Simulation summary

| Compound | Symmetry | Case | Theory | Result |
|---|---|---|---|---|
| tetragonal MnIrPtZn | P4mm, No. 99 | - | r²SCAN | largest atomic moment 3.67 μB; magnetisation 0.00 T; size of the spin polarisation at Fermi level 0.0 %; lead of parallel spins over the best other order -69 meV per magnetic atom |
| tetragonal LiBiCl4 | I41/a, No. 88 | - | r²SCAN | formation energy -1.44 eV per atom |
| Mo3Co3As2P | P-62m | - | GGA-PBE | magnetic moment 0.00 μB per atom |
| Hf3O4F4 | Cmmm | - | r²SCAN | density 7.53 g/cm³; energy above competing phases 24 meV/atom; cohesive energy 6.99 eV/atom |
| tetragonal Ni6AlSe2 | I-4m2, No. 119 | no spin | GGA-PBE | bulk modulus 130 GPa |
| monoclinic Tl2BiInO4 | P2/c, No. 13 | - | r2SCAN+rVV10 | magnetic moment 0.00 μB per atom |
| rhombohedral silver bismuth selenide | - | - | HSE | calculated least direct gap 1.36 eV |
| Li4NF | P4/nbm | - | DD-RSH-CAM | calculated band gap 4.16 eV |